DFT results

Q: What does optPBE-vdW give for cinnabar (HgS) in P3221 (at 1.5 GPa)?
A: The electron band mass is 0.72 m_e.
Experimentally, HgS (β, F-43m) at ambient pressure has an electron mass of 0.028 m_e.

Task: estimate the LDA result for Li2CuTaSe2S2 in Fmm2.
Answer: electron band mass 0.52 m_e

Task: estimate the rVV10 result for triclinic C4Br4S3 in No. 2 (remark: doubtful).
Answer: electron band mass 1.43 m_e

Q: What does TASK give for tetragonal MgAg2SnSe4 (magnesium silver tin selenide) in No. 121?
A: The electron band mass is 0.19 m_e.

Task: estimate the mBJ result for ilmenite ZnSnO3 (-2% uniaxial strain along [0001]).
Answer: electron band mass 0.31 m_e

Task: estimate the vdW-DF result for LiCa2AgCl6 in R3 (at 1 GPa).
Answer: electron band mass 0.57 m_e

Task: estimate the rVV10 result for tetragonal Na2PbSiSe4 in No. 121.
Answer: electron band mass 0.46 m_e

Q: What does LDA give for orthorhombic YSeCl in No. 59?
A: The electron band mass is 0.66 m_e.

Task: estimate the LDA result for C16H6S6 in C2/c (at 3 GPa).
Answer: electron band mass 2.03 m_e

Task: estimate the LAK result for 2H-WTe2 (at 3 GPa).
Answer: electron band mass 0.40 m_e

Q: What does r2SCAN give for tetragonal ordered Al0.8Ga0.2As in No. 82 (remark: doubtful)?
A: The electron band mass is 0.32 m_e.

Task: estimate the r²SCAN-L result for hexagonal CsPbSiO3F in No. 187.
Answer: electron band mass 0.96 m_e

Task: estimate the r2SCAN result for rhombohedral Hf2Mo2TiO10 (hafnium molybdenum titanium oxide) in No. 160.
Answer: electron band mass 3.68 m_e

Q: What does LDA give for trigonal Ba3As2S8 in No. 164 (-1.5% biaxial strain in the (0001) plane)?
A: The electron band mass is 0.36 m_e.

Task: estimate the PBEsol result for tetragonal Na2LiSbSe4 in No. 82.
Answer: electron band mass 0.71 m_e

Q: What does r2SCAN give for MgSn2Se3 in Immm (remark: doubtful: the gap is so narrow that the bands may be inverted)?
A: The electron band mass is 0.20 m_e.